Task: estimate the r²SCAN+rVV10 result for an unsupported 6-cation-layer (010) slab cleaved from ferroelectric o-HfO₂ (Pca21) (c-axis polarization, NH-for-O substitution on both sides of the slab (2 per side, cell area 26 Å²)) (remark: not checked against measurements).
Answer: effective coordination number (ECoN) of cation layer 1, counted from the surface (average of the two surfaces) 5.7

Task: estimate the r²SCAN+rVV10 result for an unsupported w-ZnO(0001) film (P6_3mc, 6 cation layers) (2×2 cell (36 Å²), adsorbed ion pairs at 1 per cell, Cl⁻ on the positive face, H⁺ on the negative face) (remark: not checked against measurements).
Answer: effective coordination number in cation layer 1, counted from the positively polarized surface 3.5, effective coordination number in cation layer 2, counted from the positively polarized surface 3.8, effective coordination number in cation layer 3, counted from the positively polarized surface 3.8, effective coordination number in cation layer 4, counted from the positively polarized surface 3.8, effective coordination number in cation layer 5, counted from the positively polarized surface 3.8 and effective coordination number in cation layer 6, counted from the positively polarized surface 3.7

Q: What does r²SCAN+rVV10 give for an unsupported w-AlN(0001) film (P6_3mc, 6 cation layers) (2×2 cell, adsorbates: OH⁻ (positive face) and H⁺ (negative face), coverage 1 per 33 Å² on each face) (remark: not checked against measurements; it may have no barrier to the lower form; only metastable)?
A: The effective coordination number in cation layer 1, counted from the positively polarized surface is 3.7, the effective coordination number in cation layer 2, counted from the positively polarized surface is 3.8, the effective coordination number in cation layer 3, counted from the positively polarized surface is 3.8, the effective coordination number in cation layer 4, counted from the positively polarized surface is 3.6, the effective coordination number in cation layer 5, counted from the positively polarized surface is 3.7 and the effective coordination number in cation layer 6, counted from the positively polarized surface is 3.7.

Task: estimate the r²SCAN+rVV10 result for a free-standing (110) slab of tetragonal (P42/nmc) ZrO₂ with 2 cation layers (lattice allowed to relax in the film plane, areas evaluated as cut, nothing adsorbed, axes of the 3.6 × 3.6 × 5.2 Å cell) (remark: not checked against measurements; the film left that phase as it relaxed, and what it became depends on the search).
Answer: effective coordination number (ECoN) of cation layer 1, counted from the surface (average of the two surfaces) 4.9

Task: estimate the r²SCAN+rVV10 result for an unsupported (0001)-oriented slab of 4 cation layers from the P-3m1 hexagonal polymorph of La₂O₃ (1 × (O → 2 Cl) on every face per 53 Å² cell, 2×2 surface cell, indices w.r.t. the 3.9 × 3.9 × 6.1 Å cell) (remark: not checked against measurements; the film left that phase as it relaxed, and what it became depends on the search).
Answer: effective coordination number (ECoN) of cation layer 1, counted from the surface (average of the two surfaces) 5.5 and effective coordination number (ECoN) of cation layer 2, counted from the surface (average of the two surfaces) 5.9

Task: estimate the r²SCAN+rVV10 result for a free-standing (210) film of 4 cation layers cut from brookite (Pbca) TiO2 (indexed on a 9.2 × 5.4 × 5.1 Å cell, with 4 H2O taken up on each face per 73 Å² cell) (remark: not checked against measurements; sensitive to the arrangement of H).
Answer: effective coordination number CN_eff for cation plane 1, starting from the termination with the higher vacuum level 5.5, effective coordination number CN_eff for cation plane 2, starting from the termination with the higher vacuum level 5.8, effective coordination number CN_eff for cation plane 3, starting from the termination with the higher vacuum level 5.8 and effective coordination number CN_eff for cation plane 4, starting from the termination with the higher vacuum level 5.5